[r²SCAN] Al1 Pd1 Sc4 Zn2 in #166: reflectance (450 nm) = 45 %, reflectance (550 nm) = 48 %, reflectance (633 nm) = 52 %, reflectance (650 nm) = 52 %
[r2SCAN+U] In1 Mn2 O6 Sc1 in #146: computed band gap = 0.74 eV